crystal  space group  system  functional  remark  result
Ga solute atom at the [001] symmetric tilt Σ5 (210) grain boundary in face-centred cubic Ag  -  Ag substitutional site, 0.4 Å off the boundary plane, 1 solute/0.75 nm²  DFT-r2SCAN  this method missed its lab check  solute binding energy relative to a substitutional site in bulk Ag, negative if bound -0.28 eV
tetragonal strontium titanate  I4/mcm  F on the O site neighboring Al on the Ti site (FO–AlTi), charge +1, spin 1/2, on the O site with 4 Sr and 2 Ti at a mean 2.49 Å, about C1 symmetry, nucleus: Al with 5 O at 1.87 to 1.88 Å and 1 F at 2.00 Å, part of the defect, 1.87 Å from the atom with the most spin  DFT-HSE06  some of the distortion may be the host's own; the isotropic part lacks core polarization  ²⁷Al isotropic hyperfine coupling constant -27.6 MHz; ²⁷Al anisotropic hyperfine constant b (A∥ = a + 2b) -0.56 MHz
H interstitial defect in a-In-Ga-Sn-Zn-O (In:Ga:Sn:Zn = 2:1:1:2 at.)  -  realization no. 3 of the 145-atom cell  HSE06 + transition-state theory with r2SCAN prefactors  a learned potential made the glass; the activation energy is too high, to judge by measurements on In-Ga-Zn oxides  log10 of the effective defect diffusivity in cm²/s at 100 °C, Fermi level at the conduction band minimum, including trapping at charge -1 -14.8; log10 of the effective defect diffusivity in cm²/s at 200 °C, Fermi level at the conduction band minimum, including trapping at charge -1 -12.0; log10 of the effective defect diffusivity in cm²/s at 300 °C, Fermi level at the conduction band minimum, including trapping at charge -1 -10.2; log10 of the effective defect diffusivity in cm²/s at 400 °C, Fermi level at the conduction band minimum, including trapping at charge -1 -8.9
wurtzite zinc oxide  P6₃mc  missing Zn atom neighboring Sn on the Zn site (VZn–SnZn), lowest formation energy configuration for each q  DD-r2SCAN  not checked against measurements  trace of the relaxation volume tensor for q = +2, E_F at the VBM 9.5 Å³; relaxation volume at charge +2, Fermi level at the bottom of the conduction band 14.4 Å³; change in formation energy per unit tensile biaxial strain in the (001) plane for charge state +2 with the Fermi level at the valence band maximum -280 meV/%; strain derivative of the defect formation energy for uniaxial stress along [100] (tensile strain positive), charge state +2, E_F at the VBM, minimum over defect orientations -77 meV/%; strain coefficient of the formation energy (tension positive) for uniaxial loading along [100] with free lateral relaxation, most positive over orientations, charge +2, Fermi level at E_V -77 meV/%